Computed values

Within LAK on r²SCAN geometries, an O atom (bonded to 1 In and 2 Ga at 1.87 to 2.14 Å) in low-density amorphous InGaZnO4 (4.75 g/cm³) (defect-free, melt-quenched sample 3) (remark: such values missed their lab check; a learned potential made the glass) is found to have a ¹⁷O quadrupolar coupling constant C_Q of 5.68 MHz.